{"formula": "first transition state encountered when aqueous F⁻ breaks the Ti-O bond of Ti(OH)₃-OTi(OH)₃ (a cluster representing TiO₂)", "case": "2 further explicit waters, etchant at 1 mol/L, a path on which the metal first binds the new group; at this point: Ti-F forms", "xc": "ωB97M-V/SMD//B3LYP-D4", "Ti-O WBO (bond to leaving group)": 0.92, "IAO partial charge of the central Ti [e]": 1.50, "charge of the departing O atom in the intrinsic atomic orbital basis [e]": -0.78, "Wiberg index for the partially formed Ti-F bond": 0.09}
{"formula": "h-BN", "sg": "P6₃/mmc, no. 194", "case": "complex of beryllium on the boron site and a nitrogen antisite on the boron site (BeB–NB), experimental lattice parameters, charge state +1, Cs symmetry", "xc": "RPBE", "shortest N–N bond length at the defect [angstrom]": 1.303, "average distance between the defect Be atom and 2 neighboring N atoms [angstrom]": 1.522}
{"formula": "4H-SiC", "sg": "P63mc", "case": "Ti on Si's site next to interstitial H, in its lowest form at each charge", "xc": "r²SCAN", "remark": "not checked against measurements", "relaxation volume ΔV_rel of the +1 charge state, Fermi energy at the valence band edge [Å3]": 9.7, "relaxation volume of the defect with charge +1, electron chemical potential at the CBM [Å3]": 10.1, "sensitivity of the defect formation energy to biaxial tensile strain in the (001) plane, charge state +1, electron chemical potential at the VBM [meV/%]": -340, "strain sensitivity of the defect formation energy under [100] uniaxial tensile stress, signed minimum over orientations (q = +1, Fermi level at VBM) [meV/%]": -138, "upper limit over orientations of the formation energy vs. tensile strain slope, uniaxial stress along [100], charge +1, Fermi energy at the valence band edge [meV/%]": -135}
{"formula": "gas-phase abstraction Ti(N(CH3)2)2Cl2 + H → Ti(N(CH3)2)2Cl + HCl", "xc": "PW6B95-D3(BJ)//ωB97X-D3(BJ)", "remark": "the same calculation in ωB97M-V missed its lab check on transition metals' reaction enthalpies", "298 K reaction enthalpy [kJ/mol]": 1.5}
{"formula": "reaction Al(N(CH3)2)(acac)* → Al(acac)* + N(CH3)2* on Al-terminated Ni2Al3(10-11)", "case": "acac: acetylacetonate", "xc": "RPBE//rev-vdW-DF2", "remark": "this method puts whole depositions too far uphill", "reaction energy for separately adsorbed reactants and products [eV]": 0.03}
{"formula": "TiN(001)/monoclinic ZrO₂(010)/TiN(001) capacitor with excess oxygen (5.5 atoms/nm²)", "case": "Zr atom (bonded to 6 O at 2.02 to 2.27 Å and 1 Cl at 2.57 Å; bonded to the added Cl; 3.5 Å into the monoclinic ZrO2(010) from the electrode's outer plane) at interstitial Cl (2.3 Å into the monoclinic ZrO2(010) from the electrode's outer plane) in a stack", "xc": "PBEsol ΔSCF on r2SCAN geometries", "remark": "atoms' shifts narrowly missed their lab check; one small model of the interface; a final state screened by an electron from the metal, up to 1 eV under the poorly screened one; the shift's zero is unsure by a few tenths of an eV", "BE(Zr 3d) − mean BE(Zr 3d in defect-free monoclinic ZrO₂(010), 3–5.5 Å from the metal) [eV]": -0.43, "Zr 3d initial-state BE shift relative to the average for atoms between 3 and 5.5 Å from the metal in pristine monoclinic ZrO₂(010) [eV]": -0.29, "Zr 3d ΔBE, final-state part (ref. mean line 3–5.5 Å from the metal in defect-free m-ZrO₂(010)) [eV]": -0.14}
{"formula": "isolated Zr(ads) at step B (triangular microfacet) of Zn(0001)", "xc": "transition-state theory on RPBE", "remark": "the same calculation in r2SCAN+rVV10 missed its lab check on barriers; probably depends on the cell's size; the prefactor is assumed, and may be tenfold off", "terrace site-to-site jump frequency per path at 25 °C [s⁻¹]": 0.023, "terrace site-to-site jump frequency per path at 100 °C [s⁻¹]": 23, "terrace site-to-site jump frequency per path at 250 °C [s⁻¹]": 65000, "terrace site-to-site jump frequency per path at 400 °C [s⁻¹]": 5.7e+06}
{"formula": "regular Si-O bond near the interface of nitrided SiO2 on Si0.75Ge0.25(110) strained to Si", "case": "0.0 Å into the amorphous SiO2 from interface 1, total charge 0, reaction: among the atoms of Si-O + H2, a step that breaks H-H and forms Si-H and O-H", "xc": "HISS", "remark": "one path at one site in one model; not checked against measurements", "energy difference between final and initial states, E_f − E_i [eV]": 1.21}
{"formula": "baddeleyite-type HfO₂", "case": "complex of nitrogen on the oxygen site and scandium on the hafnium site (NO–ScHf), charge +1, spin 1/2, on the O site with 3 Hf at a mean 2.08 Å, about C1 symmetry, nucleus: Sc with 6 O at 2.05 to 2.26 Å and 1 N at 2.13 Å, part of the defect, 2.13 Å from the atom with the most spin", "xc": "r2SCAN on HSE06 geometries", "remark": "not checked against measurements", "e²qQ/h of ⁴⁵Sc [MHz]": 22.1}
{"formula": "fluorinated α-Al2O3(1-102), with 8.2 terminal F and 8.2 bridging F per nm²", "case": "surface F atom (bonded to 2 Al; 1.4 Å below the adsorbate-free surface's top heavy atom) beside reacted HfCl4 (split into Cl3Hf (on F) and Cl (on Al)), coverage 0.82 per nm²", "xc": "PBEsol ΔSCF on r2SCAN+rVV10 geometries", "remark": "its lab check passed, but had no case like this; the surface is metastable, as it has a lower form; other products may be lower", "BE(F 1s) relative to E_vac of the surface prior to adsorption (single-line experimental calibration) [eV]": 695.03}
{"formula": "As dangling bond (backed by two Ga and one As) with added OH near the interface of Al2O3 on As-terminated GaAs(001)", "case": "1.2 Å deep in GaAs, measured from interface 2, its As-terminated (001) bottom face adjoining Al₂O₃", "xc": "r²SCAN", "remark": "one site in one model; the site was built around H, so may be tight; a lower structure may be missing; the passivant doesn't stay bonded at the defect; the defect moves or rebonds away from this site; its depth differs with its charge; not checked against measurements", "passivation reaction energy (exothermic negative), exchanging atoms with O₂ and H₂ gas molecules, Fermi level at mid-gap of GaAs [eV]": -3.63, "passivation reaction energy (negative if exothermic) from H₂O, releasing 1/2 H₂, Fermi level at mid-gap of GaAs [eV]": -1.14}
{"formula": "the reaction AlH(CH3)2* → AlH(CH3)* + CH3* on Al-terminated RuAl(100) precovered with 1.9 tmm per nm²", "case": "1.07 nm² cell, tmm: trimethylenemethane", "xc": "harmonic transition-state theory on RPBE//rev-vdW-DF2", "log10(k_f/s⁻¹) at 200 °C": 1.4, "log10(k_f/s⁻¹) at 300 °C": 3.4, "log10(k_f/s⁻¹) at 400 °C": 4.9, "log10 of the reverse rate coefficient in s⁻¹ per surface site at 300 °C, for unit coverages of the reacting species": 6.1, "log10 of the reactive uptake coefficient at 300 °C, excluding site blocking by the layer": -7.1}
{"formula": "the gas-phase dissociative ionization e⁻ + SbCl2(NEtMe) → SbCl(NEtMe) + Cl⁺ + 2 e⁻", "xc": "ωB97M-V//ωB97X-D3(BJ)", "remark": "not checked against measurements", "thermochemical threshold at 0 K [eV]": 16.48}
{"formula": "O_i near the a-HfO₂/a-InGa₃Zn₂O₈ interface", "case": "6.3 Å into the amorphous InGa3Zn2O8 from interface 1, bonded to 1 Ga + 1 O at charge +1, bonded to 1 Ga + 1 In + 2 Zn at charge -2", "xc": "HSE06", "remark": "one site in one model; one charge is only metastable; the glass itself may hold the carrier; includes a wider rearrangement of the stack; the defect moves or rebonds away from this site; not converged with the cell's size; its depth differs with its charge; this method missed its lab check; includes rebonding", "mass-weighted structural difference between the equilibrium geometries in charge states 0 and -1 [amu^½ Å]": 24.8}
{"formula": "near-interfacial V_O defect with one H atom added, a-HfO₂ on a-SiO₂", "case": "a-SiO₂ side of interface 1, d = 5.5 Å", "xc": "HSE06", "remark": "one site in one model", "total spin magnetisation in charge state 0 [Bohr magnetons]": 1, "nearest-neighbor distance of the H atom, to Si, charge state 0 [angstrom]": 1.475, "intrinsic atomic orbital (IAO) partial charge of H in charge state 0 [e]": -0.17, "highest Hirshfeld atomic spin density, on Si, q = 0 [Bohr magnetons]": 0.45}
{"formula": "Nb dopant on the Hf site at the 180° (100) domain wall in orthorhombic Pca2_1 HfO₂", "case": "opposite tetragonal pattern on the two sides of the wall, polar layers matched, in the +1 charge state, at (0, 0, 0) of the non-polar parent cell, 51 Å² wall area per defect, oxygen crosses the cation plane during wall motion", "xc": "PBEsol on r2SCAN+rVV10 geometries", "remark": "not checked against measurements", "domain-wall motion barrier without the defect, for the same wall area [eV]": 0.103}
{"formula": "reaction Hf(NH3)CpCl2* → HfCpCl2* + NH3* on Hf/N-terminated HfN(100)", "xc": "RPBE//rev-vdW-DF2", "remark": "this method puts whole depositions too far uphill", "reaction energy for separately adsorbed reactants and products [eV]": -0.87}
{"formula": "W", "sg": "Im3̄m, no. 229", "case": "random distribution of Ti on the W sublattice, N_defects/N_sites = 6.0/100, static ions, directional average", "xc": "PBEsol + Kubo-Greenwood", "remark": "the extrapolation to zero broadening is over 20% unsure; spin-orbit coupling, which is left out, would probably raise it", "electrical resistivity in the T → 0 limit [uOhm cm]": 6.3, "ratio of residual resistivity ρ_0 to defect content [μΩ cm per % of sites]": 1.1}
{"formula": "amorphous In-Ga-O with In:Ga = 1:5", "case": "O atom (neighbours Ga at 1.85 Å (which has 4 O), Ga at 1.91 Å (4 O), Ga at 1.96 Å (4 O); 2.23 Å from the defect) at an O vacancy (charge +2; the missing O was bonded to 3 Ga; nearest metals Ga at 1.8 Å, Ga at 2.3 Å, Ga at 2.4 Å, Ga at 2.5 Å and In at 3.5 Å), spectral broadening 1 eV, measured ZnO peak used as the energy calibration standard", "xc": "r2SCAN with half a core hole", "remark": "not checked against measurements; a learned potential made the glass", "O K-edge absorption cross section at the 1st of 3 peaks [Mb]": 1.37, "O K-edge XAS peak cross-section (peak 2 of 3) [Mb]": 0.97, "O K-edge XAS peak height (absolute cross section, 3rd of 3 peaks) [Mb]": 0.42}
{"formula": "carbon at an interstitial site near the interface of nitrided SiO₂ with the polar basal faces of 4H-SiC", "case": "5.6 Å into the amorphous SiO2 from interface 1, the Si face, (0001), of 4H-SiC against nitrided SiO2, bonded to 1 O + 1 Si at charge +2, bonded to 1 O + 2 Si at charge -1", "xc": "HSE06", "remark": "one site in one model; includes a wider rearrangement of the stack; not converged with the cell's size; this method missed its lab check", "effective Hubbard correlation energy U of the defect at charge +1 [eV]": 0.23}
{"formula": "an extra In atom in hydrogenated amorphous silicon carbonitride (SiCN:H) with 21% H", "case": "charge +3, mean over cells' lowest sites", "xc": "r²SCAN", "remark": "the glass is a bond-switching model; the guest binds to a flaw of the glass in some cells", "In Bader charge [e]": 1.12, "net magnetic moment (spin) [Bohr magnetons]": 0.0}
{"formula": "amorphous mixed oxide of indium, gallium and zinc in the atomic proportions 2:1:3", "case": "O atom (bonded to 3 In and 1 Zn; 1.81 Å from the defect) at interstitial H (charge -1; as a hydroxyl; nearest metals Zn at 2.3 Å, Zn at 2.4 Å, Zn at 2.5 Å, Zn at 2.6 Å and In at 2.8 Å)", "xc": "r²SCAN", "remark": "such values missed their lab check; a learned potential made the glass; metals trap two of the electrons, and in HSE06 such forms are almost never as stable as charge +1; includes a lasting rearrangement of the glass; the sign means little, as η is near 1", "C_Q(¹⁷O) [MHz]": -1.83, "EFG asymmetry parameter η": 0.93}
{"formula": "hydroxylated (0001) slab of wurtzite ZnO (bridging OH: 5.6 nm⁻²)", "case": "Cl atom (in Cl5Si2; bonded to Si; one of 5 alike) of reacted Si2Cl6 (split into Cl5Si2 (on O) and Cl (on Zn)), adsorbate coverage of 0.92 per nm²", "xc": "r2SCAN+rVV10", "remark": "the slab has an unscreened polarization field; other products may be lower", "bond length d(Cl-Si) [angstrom]": 2.04, "height relative to the topmost heavy atom of the surface before adsorption [angstrom]": 4.5}
{"formula": "reaction Al(Me-amd)Cl* → Al(Me-amd)* + Cl* on Al/Cu-terminated θ-CuAl2(101)", "case": "Me-amd: N,N'-dimethylacetamidinate", "xc": "RPBE//rev-vdW-DF2", "remark": "this method puts whole depositions too far uphill", "reaction energy for separately adsorbed reactants and products [eV]": 0.09}
{"formula": "interstitial H in the Si₂N₂O/Si(001) interface region", "case": "bonded to 1 Si (charge +1) or 1 Si (charge -1), 1.0 Å into Si from interface 1", "xc": "r²SCAN", "remark": "one site in one model; includes a wider rearrangement of the stack; its depth differs with its charge; the same calculation in HSE06 missed its lab check", "effective Hubbard correlation energy U of the defect at charge 0 [eV]": -2.22}
{"formula": "tetragonal PbTiO₃", "sg": "P4mm, no. 99", "case": "chromium interstitial (Crᵢ)", "xc": "HSE06", "remark": "a lower state may be missing; a less sure level; less sure for a partly filled d or f shell; a charge may not be stable; the host's gap is unsure; this method missed its lab check", "transition level ε(+1/+2) measured down from the CBM [eV]": 0.29, "transition level ε(0/+1) measured down from the CBM [eV]": 0.18}
{"formula": "dissociation of SiH₃N(CH₃)₂* into N(CH₃)₂* and SiH₃* on the Si-terminated CoSi₂(111) slab precovered by PF₃ at 1.8 per nm²", "case": "surface cell area 1.12 nm²", "xc": "RPBE//rev-vdW-DF2", "remark": "a lower path may have been missed; any barrier to entering the layer is left out", "E_TS relative to the gas-phase reactant [eV]": 0.74}
{"formula": "5-atom In cluster on CH₃-terminated Si(111), with one CH₃ per top-layer Si atom", "case": "lowest-energy geometry found, no chemical reaction with the support", "xc": "PBEsol", "remark": "the same calculation in r2SCAN+rVV10 missed its lab check", "binding energy per atom relative to isolated adatoms (positive = bound) [eV]": 1.36, "energy to remove one atom from the cluster as an isolated adatom [eV]": 1.92, "cohesive energy per atom of the adsorbed cluster, including its bonding to the surface, vs. free atoms (positive = bound) [eV]": 1.58, "E_frag (3 + 2 atoms, fragments adsorbed) [eV]": 2.59}
{"formula": "Pca21-phase HfO₂ doped with 6.25% Y and 3.12% Ce (cation-site basis) and containing 1.56% compensating O vacancies (O-site basis)", "case": "fully relaxed, single Hf₂₉Y₂CeO₆₃ SQS", "xc": "r²SCAN", "one third of the trace of the static dielectric tensor at fixed strain": 22.4, "static dielectric constant along the long a axis at fixed strain": 19.8, "ε_b at fixed strain (static)": 23.7, "ε_c at fixed strain (static, polar axis)": 23.5}
{"formula": "V_N–2H complex near the Al₂O₃/GaN(0001) interface", "case": "in the GaN, 6.2 Å away from interface 2 with Al₂O₃, nitrogen face (0001̄)", "xc": "HISS", "remark": "one site in one model; not checked against measurements", "passivation energy gain relative to 2 free H atoms (positive = bound), for charge +2 both with and without the added atoms [eV]": 3.88, "passivation energy gain relative to 2 free H atoms (positive = bound), for charge +1 both with and without the added atoms [eV]": 4.39, "passivation energy gain relative to 2 free H atoms (positive = bound), for charge 0 both with and without the added atoms [eV]": 4.03, "passivation energy gain relative to 2 free H atoms (positive = bound), for charge -1 both with and without the added atoms [eV]": 4.09, "energy released on binding 2 free H atoms, E_F at mid-gap of GaN [eV]": 4.39, "binding energy vs. 2 free H atoms (bound if > 0), Fermi energy at the conduction-band minimum of GaN [eV]": 4.09}
{"formula": "dissociation of adsorbed MoO₂I₂ into adsorbed MoOI₂ and O on O-precovered Mo(321) (10.8 O atoms per nm²)", "case": "surface cell area 1.11 nm²", "xc": "rev-vdW-DF2", "remark": "this method missed its lab check on clean surfaces' barriers; the barrier may be far too high, as the path may not begin at the reactant's lowest pose; the saddle has no imaginary mode on a rigid slab; the layer rearranges into a higher form than its reference, and a lower one may exist", "E_TS relative to the gas-phase reactant [eV]": -2.43, "change in apparent activation energy relative to the clean surface, both measured from the gas phase [eV]": 4.44}
{"formula": "Si₀.₅Ge₀.₅(100)(2×1) with two H per dimer (one on each atom)", "case": "etch step (*Ge)(*Si)SiF2 + HF(g) + H2O(g) → (*Ge)SiF3 + *SiH + H2O(g) (HF breaking the Si-Si back bond, with H2O as the proton's relay; once the site has reacted with 1 HF), reactive Si, pre-reaction bond lengths F 1.60, F 1.61, Si 2.35, Ge 2.39 Å, 2.35 Å bond broken, 1.22 nm² supercell", "xc": "transition-state theory on rev-vdW-DF2//r2SCAN+rVV10", "remark": "r2SCAN+rVV10 missed its lab check on barriers; a lower path may exist; one random arrangement of the alloy", "base-10 logarithm of the first-order rate constant in s⁻¹ for reaction of the adsorbed reactant at 25 °C": -7.9, "base-10 logarithm of the first-order rate constant in s⁻¹ for reaction of the adsorbed reactant at 250 °C": 0.0, "base-10 logarithm of the first-order rate constant in s⁻¹ for reaction of the adsorbed reactant at 600 °C": 4.2}